Calculated properties

diamond cubic Si (Fd-3m), Co on Si's site, charge 0, spin 1/2, about C3v symmetry, nucleus: Si with 4 Si at 2.35 to 2.38 Å, 3.81 Å from the atom with the most spin, mean of 6 alike by DFT-HSE06 (remark: not fully relaxed; may be spin-contaminated; the isotropic part lacks core polarization) => isotropic hyperfine interaction with the ²⁹Si nucleus 1.37 MHz, axial spin-dipolar term b of the ²⁹Si A-tensor (A∥ = a_iso + 2b) 2.81 MHz